First-principles data

Within ωB97M-V//PBE0-D3(BJ), the gas-phase reaction CH3CH(OH)CH2NCH2 → CH3CHCHNCH2 + H2O (remark: not checked against measurements) is found to have a reaction enthalpy at 298 K of 43.4 kJ/mol. an extra Ni atom in amorphous CaMgSi2O6 (charge +1, mean over cells) was studied in r²SCAN (remark: a learned potential made the glass), where its Ni Bader charge, transition-state configuration of migration equals 0.68 e, its total spin moment at the transition state (TS) of the hop equals 1 Bohr magnetons, its d_NN(Ni) at the migration transition state equals 1.92 Å and its strain energy of the glass at the transition state of migration equals 1.69 eV. gaseous Fe(OH) (name: hydroxoiron) was studied in CCSD(T)//ωB97X-D3(BJ) (remark: not checked against measurements; a ground state's spin is unsure), where its vertical ionization energy equals 7.76 eV, its adiabatic IP equals 7.65 eV, its vertical first electron affinity equals 1.15 eV and its electron affinity (adiabatic) equals 1.21 eV. Within LAK on r2SCAN geometries, a Ga atom (bonded to 5 O at 1.83 to 2.06 Å) in amorphous InGaZnO₄ quenched at 3 K/ps (defect-free quenched configuration #4) (remark: such values missed their lab check; a learned potential made the glass) is found to have a nuclear quadrupole coupling constant C_Q of ⁷¹Ga of 21.2 MHz.